Simulation summary

LaC3O6H3 (R3m), on the lattice of LuC3O6H3 / r2SCAN / total (electronic + ionic) dielectric constant 10.3